Computed values

formula  method  remark  result
Cmcm TiSi2 (021) on an Im-3m Ta (110) substrate  r²SCAN+rVV10  -  work of separation per unit area 4.09 J/m^2; shortest nearest-neighbor distance across the interface 2.45 Å; contact potential across the interface 0.0146 eV
Pnma TiB (001) on a P42/mnm RuO2 (110) substrate  r²SCAN+rVV10  -  work of separation per unit area 6.36 J/m^2; shortest nearest-neighbor distance across the interface 1.93 Å; contact potential across the interface -1.58 eV
Fm-3m Rh(100) on Cmce Bi2TeO6(010)  r²SCAN+rVV10  this method failed a lab check: work of separation  work of separation per unit area 2.13 J/m^2
R-3m KYS2(10-14) on Fddd Ag2SeO4(011)  r²SCAN+rVV10  -  work of separation per unit area 0.910 J/m^2; shortest nearest-neighbor distance across the interface 2.25 Å; dipole-induced potential shift at the interface -1.10 eV
I4/mcm Mo5Ge3 (110) on a P21/c HfO2 (10-1) substrate  r²SCAN+rVV10  this method failed a lab check: work of separation  work of separation per unit area 1.71 J/m^2
P4/mmm TaRu(101) on Pnnm PtO2(100)  r²SCAN+rVV10  this method failed a lab check: work of separation  work of separation per unit area 5.18 J/m^2
Im-3m Fe (110) on an Imma MgB7 (010) substrate  r²SCAN+rVV10  this method failed a lab check: work of separation  work of separation per unit area 2.69 J/m^2
P63mc GaN(10-10) on Pmn21 Ag3PS4(110)  r²SCAN+rVV10  -  work of separation per unit area 0.943 J/m^2; shortest nearest-neighbor distance across the interface 2.14 Å; dipole-induced potential shift at the interface -0.152 eV
Fm-3m GeTe (110) on a R-3m Sr3P2O8 (01-12) substrate  r²SCAN+rVV10  -  work of separation per unit area 0.436 J/m^2; shortest nearest-neighbor distance across the interface 1.97 Å; dipole-induced potential shift at the interface 1.31 eV
Fd-3m LaRh2 (110) on an Ibam Ba2ZnBi2 (011) substrate  r²SCAN+rVV10  this method failed a lab check: work of separation  work of separation per unit area 1.81 J/m^2
P4132 Mo3Al2C(110) on I4/mmm TiAl3(001)  r²SCAN+rVV10  -  work of separation per unit area 3.62 J/m^2; shortest nearest-neighbor distance across the interface 2.48 Å; contact potential across the interface -0.0202 eV
P42/mnm Ti2N(210) on P312 SrGeTeO6(11-20)  r²SCAN+rVV10  this method failed a lab check: work of separation  work of separation per unit area 5.06 J/m^2
I4/mmm Ca2ZnN2 (110) on an I41/a CaWO4 (101) substrate  r²SCAN+rVV10  -  work of separation per unit area 1.07 J/m^2; shortest nearest-neighbor distance across the interface 2.33 Å; dipole-induced potential shift at the interface 1.17 eV
F-43m ZnS (111)A on a R-3m SrUO4 (01-12) substrate, coincidence cell 2  r²SCAN+rVV10  -  work of separation per unit area 1.03 J/m^2; shortest nearest-neighbor distance across the interface 2.02 Å; dipole-induced potential shift at the interface 0.962 eV
Fm-3m CaS(100) on P4/nmm LaSF(001)  r²SCAN+rVV10  -  work of separation per unit area 1.17 J/m^2; shortest nearest-neighbor distance across the interface 2.69 Å; dipole-induced potential shift at the interface -1.24 eV
I41/amd YSi2(001) on Pmc21 AlInN2(100) [wurtzite (11-20)]  r²SCAN+rVV10  this method failed a lab check: work of separation  work of separation per unit area 2.49 J/m^2